First-principles data

formula, system, functional, remark, result
amorphous Ga-Zn-O with Ga:Zn = 2:1, "Ga atom (bonded to 4 O; 3.33 Å from the defect) at an O vacancy holding two H (charge +2; as one H on metal and a hydroxyl; the missing O was bonded to 2 Ga and 1 Zn; nearest metals Ga at 1.8 Å, Ga at 1.9 Å, Zn at 3.2 Å, Ga at 3.4 Å and Ga at 3.5 Å)", LAK on r2SCAN geometries, "such values missed their lab check; a learned potential made the glass; the sign means little, as η is near 1", ⁷¹Ga C_Q 11.9 MHz
amorphous InGaZnO_x (In/Ga/Zn molar ratio 2/3/1), "O atom (bonded to 3 In and 1 Ga; 3.38 Å from the defect) at an O vacancy (charge +2; the missing O was bonded to 1 In and 2 Ga; nearest metals Ga at 2.3 Å, Ga at 2.4 Å, In at 2.6 Å, Zn at 2.8 Å and Ga at 3.1 Å)", LAK on r2SCAN geometries, such values missed their lab check; a learned potential made the glass; includes a lasting rearrangement of the glass, ¹⁷O quadrupolar coupling constant C_Q 2.50 MHz
"Ge(111), with one H on each top Ge atom", "etch step (*Ge)GeH2F → *GeF + GeH2(g) (GeH2 leaving), 1.25 nm² cell", HSE06-D3(BJ)//r2SCAN+rVV10, "its k-points omit Γ, so the gap may be too wide", "calculated thin-slab bandgap (before the etch step, surface states included) 1.82 eV; vacuum-referenced highest occupied eigenvalue of the slab prior to the step -5.00 eV; energy of the lowest unoccupied state of the initial slab, referenced to vacuum -3.18 eV; calculated HOMO–LUMO gap of the thin slab after the step (including surface states, any gaseous product removed) 1.81 eV; highest occupied energy level of the slab relative to vacuum after the reaction step and removal of any gaseous product -5.17 eV; slab LUMO energy vs. vacuum after reaction, with any gas-phase product removed -3.36 eV"
amorphous InGaZnO_x (In/Ga/Zn molar ratio 1/3/6), "O atom (bonded to 4 Zn; 2.61 Å from the defect) at interstitial H (charge -1; as a hydroxyl; nearest metals Zn at 2.2 Å, Zn at 2.4 Å, Ga at 2.4 Å, Zn at 2.7 Å and Zn at 2.8 Å)", LAK on r2SCAN geometries, "such values missed their lab check; a learned potential made the glass; metals trap two of the electrons, and in HSE06 such forms are almost never as stable as charge +1; includes a lasting rearrangement of the glass", ¹⁷O quadrupolar coupling constant C_Q -2.63 MHz
amorphous In-Zn-O with In:Zn = 1:2, "Zn atom (bonded to 4 O; 3.44 Å from the defect) at an O vacancy with one H 2.4 Å away (charge -1; as H on metal; the missing O was bonded to 2 In and 2 Zn; the metals nearest to the vacant site are In at 1.8 Å, Zn at 2.2 Å, In at 2.4 Å, Zn at 2.4 Å and Zn at 3.5 Å)", DFT (r2SCAN), "such values missed their lab check; a learned potential made the glass; it may ionize in a larger cell; metals trap two of the electrons, and in HSE06 such forms are almost never as stable as charge +1", ⁶⁷Zn quadrupolar coupling constant C_Q 15.8 MHz; asymmetry parameter η of the electric field gradient tensor 0.64
decomposition of surface-bound CHC(O)O to surface-bound CHCO and oxygen adatom on Ir(100), -, rev-vdW-DF2, this method missed its lab check; no saddle was found on the path, "forward barrier on the proposed reaction coordinate, measured from the adsorbed reactant 0.57 eV"
gaseous Mo(NtBu)2(NMe2), name: bis(tert-butylimido)(dimethylamido)molybdenum, binary-encounter-Bethe (BEB) theory on G0W0 levels//ωB97X-D3(BJ), not checked against measurements, total electron-impact ionization cross section at 8 eV 0.117 Å²; total electron-impact ionization cross section at 10 eV 1.15 Å²; total electron-impact ionization cross section at 12 eV 2.83 Å²; total electron-impact ionization cross section at 15 eV 7.39 Å²; total electron-impact ionization cross section at 20 eV 17.1 Å²; total electron-impact ionization cross section at 30 eV 30.7 Å²
the reaction Cu(hfac)(vtms)* → Cu(CF3C(O)CC(CF3)O)(vtms)* + H* on Al-terminated θ-CuAl2(001) precovered with 5.5 C2H5 per nm², "1.83 nm² cell, hfac: hexafluoroacetylacetonate, vtms: vinyltrimethylsilane, SiC5H12", harmonic transition-state theory on RPBE//rev-vdW-DF2, "the surface itself rearranges; it may split as it lands; the layer rearranges into a higher form than its reference, and a lower one may exist; may be too fast, as any rise to the separated fragments isn't counted; the reactant is unbound in this method, so this means little", log₁₀ of the forward rate constant kf (s⁻¹) at 200 °C -52.9; log₁₀ of the forward rate constant kf (s⁻¹) at 300 °C -41.8; log₁₀ of the forward rate constant kf (s⁻¹) at 400 °C -34.0
low-density a-InGaZnO4 (ρ = 5.24 g/cm³), "Ga atom (neighbours O at 1.81, 1.81, 1.86 and 1.88 Å; nearest metal Zn at 2.79 Å; 2.4 Å from the defect) at interstitial H (charge +1; as a hydroxyl; nearest metals Ga at 2.4 Å, In at 2.6 Å, Zn at 2.7 Å, Ga at 2.9 Å and Zn at 3.4 Å)", LAK on r2SCAN geometries, such values missed their lab check; a learned potential made the glass, ⁷¹Ga C_Q 10.1 MHz; asymmetry parameter η of the electric field gradient tensor 0.83
antipolar orthorhombic Pbca Hf0.5Zr0.5O2 with an yttrium cation fraction of 12.5% and a compensating oxygen-vacancy concentration of 3.12% of O sites, "εxx = εyy = +2% referred to the polar phase's (111) plane, this phase's own lowest-energy orientation, one SQS realization, Hf14Zr14Y4O62", DFT-LDA, not checked against measurements, shortest edge length of the pseudo-cubic unit cell 5.063 angstrom; middle pseudocubic lattice parameter 5.115 angstrom; long-axis lattice parameter of the pseudocubic cell 5.218 angstrom
amorphous In-Zn-O with In:Zn = 2:1, "In atom (bonded to 5 O; 2.55 Å from the defect) at interstitial H (charge -1; as a hydroxyl; nearest metals In at 2.4 Å, In at 2.5 Å, Zn at 2.6 Å, In at 2.7 Å and In at 2.8 Å)", LAK on r2SCAN geometries, "such values missed their lab check, which had only other elements; a learned potential made the glass; it may ionize in a larger cell; metals trap two of the electrons, and in HSE06 such forms are almost never as stable as charge +1; includes a lasting rearrangement of the glass", nuclear quadrupole interaction constant C_Q(¹¹⁵In) 97 MHz
perovskite-type BaTiO3 in which lead replaces 4 of the barium atoms in 8 formula units, "one quasirandom arrangement, vanishing stress tensor, sp. gr. P42mc", r2SCAN+rVV10, not checked against measurements, average Ba bond length 2.819 angstrom; shortest Ba–ligand distance 2.750 angstrom; effective coordination number (ECoN) of Ba 11.7; maximum barium offset with respect to its site in the ideal structure 0.16 angstrom; average Pb bond length 2.664 angstrom; shortest Pb–ligand distance 2.505 angstrom